Simulation summary

With rev-vdW-DF2, we obtain for the (110) surface of Ta4Ru (I4/m) (10.2 Å film) (remark: doubtful: it includes the strain energy of another functional's geometry) a surface formation energy of 3.41 J/m².
Calculations on Ti2Pt2Co3Cu (Pm, no. 6) with r²SCAN yield a formation energy per atom of -0.45 eV/atom.
With GW (G₀W₀@PBE), we obtain for the (110) facet of lithium oxide (Li2O) (Fm-3m, no. 225) (14.6 Å film) (remark: doubtful) a computed lowest direct band-gap energy E_dir of 5.805 eV.
With r²SCAN, we obtain for PdPt5NiSn (Pmmm, no. 47) a V/N of 15.2 Å³ per atom.
With r²SCAN, we obtain for La3Pt4Ga4 (Immm) a formation energy per atom of -1.06 eV/atom.
With HSE, we obtain for Nb substituting for Cr in MgCoCrS4 (Imma) (1 in 4) a computed largest eigenvalue gap in the neighborhood of the Fermi level of 0.241 eV, a computed gap between the highest occupied and lowest unoccupied levels of 0.000 eV, a net spin magnetization integrated over the cell of 11 μ_B and a highest spin moment of any atom of 3.103 μ_B.
Calculations on Sc2PSe (Pmmn, no. 59) with PET-OMAD-S (machine-learned potential) yield a V/N of 18.9 Å³ per atom.
With r²SCAN, we obtain for the (11-20) surface of CsLiSnCl6 (P312) (9.8 Å film) a surface formation energy of 0.24 J/m².
Calculations on ScHfZr2 (P4/mmm, no. 123) with r²SCAN yield a unit-cell parameter a of 4.534 Å and a cell parameter along the c axis of 4.513 Å.
With HSE, we obtain for BeAg2SiTe2Se2 (C2, no. 5) a computed energy band gap of 2.12 eV.
With GGA-PBEsol, we obtain for Br substituting for O (site 2 of 3) in Sr2Sn3O8 (C2/m) (1 in 16) a computed largest eigenvalue gap in the neighborhood of the Fermi level of 2.062 eV and a computed gap between the highest occupied and lowest unoccupied levels of 0.000 eV.
Calculations on Ti5Nb (Amm2, no. 38) with vdW-DF2 yield a mean density of states in a window of roughly ±0.2 eV centred on E_F of 1.359 states/eV per atom.